r2SCAN gives Mg_Al or Mg_Ga at the Al₀.₅Ga₀.₅As/GaAs(001) interface (2D concentration of 1.56×10¹⁴ atoms per cm²) an energy relative to the main interface site (in place of Ga, in the interior of GaAs) of -0.01 eV, an energy relative to the main interface site (in place of Ga, in the eighth atomic layer of GaAs) of 0.00 eV, an energy relative to the main interface site (in place of Ga, in the fourth atomic layer of GaAs) of 0.02 eV, an energy relative to the main interface site (in place of Ga, in the second atomic layer of GaAs) of 0.02 eV, an energy relative to the main interface site (in place of Al, in the first atomic layer of Al0.5Ga0.5As) of 0.03 eV and an energy relative to the main interface site (in place of Ga, in the first atomic layer of Al0.5Ga0.5As) of 0.00 eV.

HSE06 predicts that H as an interstitial at the interface of Ge on Si(111) (1.95×10¹⁴ per cm²) has an energy relative to the main interface site (as an interstitial, in the interior of Si) of 0.04 eV, an energy relative to the main interface site (as an interstitial, in the interface) of -0.01 eV and an energy relative to the main interface site (as an interstitial, in the interior of Ge) of 0.04 eV.

r2SCAN predicts that Te in place of Ge or Si at the interface of Ge on Si0.25Ge0.75(001) (1.59×10¹⁴ per cm²) (remark: the alloy is an ordered stand-in) has an energy relative to the main interface site (in place of Ge, in the first atomic layer of Ge) of 0.03 eV, an energy relative to the main interface site (in place of Ge, in the second atomic layer of Ge) of 0.33 eV and an energy relative to the main interface site (in place of Ge, in the interior of Ge) of 0.05 eV.

r2SCAN predicts that N-for-Ge/Si substitution at the CoSi₂(001)/Si₀.₅Ge₀.₅(001) heterointerface (2D concentration of 1.62×10¹⁴ atoms per cm²) (remark: another sort of site lies lower; the contact is strongly strained; an idealized interface; this method failed its lab check) has an energy relative to the main interface site (in place of Si, in the first atomic layer of CoSi2) of 0.00 eV, an energy relative to the main interface site (in place of Co, in the interior of CoSi2) of 1.65 eV, an energy relative to the main interface site (as an interstitial, in the interior of CoSi2) of 1.61 eV and an energy relative to the main interface site (in place of Si, in the interior of CoSi2) of 4.19 eV.